Formula, Space group, System, Functional, Result
CaBi2O4, P4_2/mbc, (210) face, r2SCAN meta-GGA, surface energy 0.53 J/m²
Cu9Se5, I-4, -, "the learned potential PET-MAD, at its own relaxed structure and not DFT's", "volume in a learned potential, at its own relaxed structure 16.89 Å³ per atom; formation energy in a learned potential, at its own relaxed structures 0.029 eV per atom; energy above rivals in a learned potential, at its own relaxed structures 200 meV per atom"
CsLa12Zn6Ge5AsO13, Pm, -, r2SCAN meta-GGA, bulk modulus 82 GPa
β-TeO2, -, carriers: electrons, "HSE06 with spin-orbit coupling where it matters, at 300 K", density-of-states mass of the electrons in HSE06 0.57 mₑ